According to LDA (VWN), Al2 Eu1 Ga1 Si1 (I4mm) has a D(E) averaged from about 0.2 eV below to about 0.2 eV above E$_{F}$ of 0.527 states/eV per atom, a DOS spin polarization near E$_{F}$ of 29.31 % and a largest on-site spin moment of 6.666 μ_B.
According to r2SCAN+SOC, As1 Ga3 In1 N3 (Cm) has an E$_{f}$ of -0.14 eV atom⁻¹.
According to PBEsol, Cl2 F4 K1 Pd1 Rb2 (I4/m) has an E$_{f}$ of -1.92 eV atom⁻¹.
According to r²SCAN, Au1 I4 Rb5 (I4/mmm) (biaxially strained by +0.5% in the (001) plane) has a unit-cell edge length a of 5.213 Å, a unit-cell parameter c of 36.56 Å, a ρ of 3.784 g/cc, a mean nearest-neighbor separation of 3.624 Å, a minimum distance from I to its nearest neighbors of 3.624 Å and a longest I bond length in the first coordination shell of 3.727 Å.